| compound | system | functional | remark | result |
|---|---|---|---|---|
| clean Ge(001)-(2×1) surface | band of the antisymmetric deformation of GeH3 bonded to Ge (2 modes per cell) at the reacting site after the step GeH4(g) → GeH3* + H* (at the two atoms of one dimer (bare Ge and bare Ge)), 2.6 nm² supercell | r2SCAN+rVV10 | not checked against measurements; the product may have lower forms | IR intensity per cell with the field normal to the surface 2.2 km/mol |
| amorphous In-Ga-Zn oxide (In:Ga:Zn = 1:2:1) | O atom (bonded to 1 In, 1 Ga and 2 Zn at 1.86 to 2.34 Å), defect-free, quenched sample 6 | HSE06 on r2SCAN geometries | such values missed their lab check; a learned potential made the glass | ¹⁷O quadrupole coupling C_Q (eQV_zz/h) 2.42 MHz |